Simulation summary

1. orthorhombic Sr2LaNbN4 in No. 31: HSE computed width of the largest electronic gap close to E_F 2.707 eV, computed occupied-unoccupied gap 2.707 eV
2. tetragonal Mg3Sc4Rh in No. 123, (110) slab, 9.2 Å slab: HSE workfunction 3.5 eV
3. orthorhombic Ag2Al6As3PTe4 in No. 42: PET-OMat-S (machine-learned potential) modulus of rigidity (Hill average) 20.95 GPa, VRH-averaged elastic modulus E 55.60 GPa, highest Γ-point phonon frequency of the simulation cell 387.1 cm⁻¹, AgAl3As2Te2–AgAl3P2Te2 mixing energy (P-4m2 endmembers as reference) 0.756 meV atom⁻¹, Hill-averaged Poisson ratio 0.327, polycrystalline longitudinal elastic wave velocity v_l 4.294 km/s
4. hexagonal BiSeBr in No. 186, 2D sheet, 4-layer-thick film: r2SCAN-L (remark: doubtful) electron affinity χ 5.7 eV
5. La2Y2Ge2O in I4/mmm: HISS DOS within ~0.2 eV of E_F 0.788 states/eV per atom
6. CrPt3 in P63/mmc: GGA-PBEsol polycrystalline shear wave velocity 2.376 km/s, elastic Debye temperature θ_D 325.9 K
7. tetragonal KAgC2 in No. 123, neutral vacancy on the silver sublattice, supercell of 32 atoms: GGA-PBEsol total spin moment m_s of the cell 1 μ_B, maximum local spin moment 0.138 μ_B
8. tetragonal ScInN2 in No. 99, neutral vacancy on the indium sublattice (site 2 of 3), supercell of 48 atoms: GGA-PBEsol computed width of the largest electronic gap close to E_F 0.283 eV, computed occupied-unoccupied gap 0.000 eV
9. TiRh2Si in I4/mmm: r²SCAN cell parameter a 3.933 Å, lattice parameter c 7.028 Å
10. tetragonal MgCu2SbS4 in No. 121: HSE DOS within ~0.4 eV of E_F 0.273 states/eV per atom
11. PbGe4O9 in P-6c2: r²SCAN mass density 5.507 g/cm^3, ⟨d_NN⟩ 1.821 Å, cell parameter a 6.662 Å, lattice parameter c 10.07 Å, mean bond length at the Ge site for 4-fold coordination 1.784 Å [experiment: PbGe4O9 (otjisumeite): density 5.77 g/cm³ (single crystal, calculated from X-ray cell)]
12. orthorhombic ZrAu3 in No. 59, neutral gold interstitial, Zr-rich limit, 32-atom supercell: HSE (remark: doubtful: it includes the strain energy of another functional's geometry) formation energy E_f 4.6 eV